Calculated properties

formula & case & theory & remark & result \\
\hline
gaseous TiCpF3 & name: (cyclopentadienyl)trifluorotitanium & ωB97X-D3(BJ) & - & Hirshfeld atomic charge of Ti 0.59 e; q_Hirshfeld(Cp) 0.14 e; Hirshfeld net atomic charge on each fluorine -0.24 e \\
gaseous Ti(NEtMe)4⁺ & doublet, cation of: tetrakis(ethylmethylamido)titanium & ωB97X-D3(BJ) & - & Hirshfeld atomic charge of Ti 0.50 e; least positive Hirshfeld charge on one ethylmethylamido ligand 0.04 e; most positive Hirshfeld charge on one ethylmethylamido ligand 0.38 e; Hirshfeld atomic spin population of titanium -0.03; lowest Hirshfeld spin population on one ethylmethylamido ligand 0.01; highest Hirshfeld spin population on one ethylmethylamido ligand 0.93 \\
gaseous TiCl3(SMe)⁻ & doublet, anion of: trichloro(methanethiolato)titanium & ωB97X-D3(BJ) & - & Hirshfeld atomic charge of Ti 0.24 e; Hirshfeld net atomic charge on each chlorine -0.31 e; Hirshfeld charge on the methanethiolato ligand -0.29 e; Hirshfeld atomic spin population of titanium 0.89; spin population (Hirshfeld) of each chlorine atom 0.02; Hirshfeld spin population on the methanethiolato ligand 0.03 \\
gaseous TiHCl⁺ & doublet, cation of: chlorohydridotitanium & ωB97X-D3(BJ) & - & Hirshfeld atomic charge of Ti 1.06 e; Hirshfeld atomic charge of H -0.08 e; Hirshfeld atomic charge of Cl 0.01 e; Hirshfeld atomic spin population of titanium 1.04; Hirshfeld atomic spin population of hydrogen -0.02; Hirshfeld atomic spin population of chlorine -0.02 \\
gaseous TiMeF⁺ & doublet, cation of: fluoro(methyl)titanium & ωB97X-D3(BJ) & - & Hirshfeld atomic charge of Ti 1.15 e; Hirshfeld charge of the methyl ligand 0.02 e; Hirshfeld atomic charge of F -0.18 e; Hirshfeld atomic spin population of titanium 1.02; Hirshfeld spin population on CH₃ -0.02; Hirshfeld atomic spin population of fluorine 0.00 \\
gaseous TiCl(OEt)⁻ & doublet, anion of: chloro(ethoxo)titanium & ωB97X-D3(BJ) & - & Hirshfeld atomic charge of Ti -0.19 e; Hirshfeld atomic charge of Cl -0.41 e; net Hirshfeld charge on the ethoxide ligand -0.39 e; Hirshfeld atomic spin population of titanium 1.02; Hirshfeld atomic spin population of chlorine 0.00; ethoxy group spin population (Hirshfeld) -0.01 \\
gaseous Ti(NH2)3(NMe2) & name: triamido(dimethylamido)titanium & ωB97X-D3(BJ) & - & Hirshfeld atomic charge of Ti 0.55 e; minimum Hirshfeld charge of any NH2 ligand -0.17 e; maximum amido ligand charge (Hirshfeld) -0.15 e; Hirshfeld charge of the dimethylamido group -0.07 e \\
gaseous TiH4⁻ & doublet, anion of: titanium tetrahydride & ωB97X-D3(BJ) & - & Hirshfeld atomic charge of Ti 0.04 e; Hirshfeld net atomic charge on each hydrogen -0.26 e; Hirshfeld atomic spin population of titanium 0.99; spin population (Hirshfeld) of each hydrogen atom 0.00 \\
gaseous TiF2(NMe2)⁻ & triplet, anion of: (dimethylamido)difluorotitanium & ωB97X-D3(BJ) & a ground state's spin is unsure & Hirshfeld atomic charge of Ti 0.22 e; Hirshfeld net atomic charge on each fluorine -0.39 e; Hirshfeld charge of the dimethylamido group -0.44 e; Hirshfeld atomic spin population of titanium 1.85; spin population (Hirshfeld) of each fluorine atom 0.02; spin population (Hirshfeld) on N(CH3)2 0.12 \\
gaseous TiCl3(SMe) & name: trichloro(methanethiolato)titanium & ωB97X-D3(BJ) & - & Hirshfeld atomic charge of Ti 0.38 e; minimum Hirshfeld atomic charge q(Cl) -0.14 e; Hirshfeld charge of the most positive chlorine atom -0.11 e; Hirshfeld charge on the methanethiolato ligand 0.01 e \\
gaseous Ti(O)H & name: hydridooxotitanium & ωB97X-D3(BJ) & - & Hirshfeld atomic charge of Ti 0.68 e; Hirshfeld atomic charge of O -0.46 e; Hirshfeld atomic charge of H -0.22 e; Hirshfeld atomic spin population of titanium 1.04; Hirshfeld atomic spin population of oxygen -0.05; Hirshfeld atomic spin population of hydrogen 0.01 \\
gaseous TiS & name: titanium monosulfide & ωB97X-D3(BJ) & - & Hirshfeld atomic charge of Ti 0.42 e; Hirshfeld atomic charge of S -0.42 e; Hirshfeld atomic spin population of titanium 2.11; Hirshfeld atomic spin population of sulfur -0.11 \\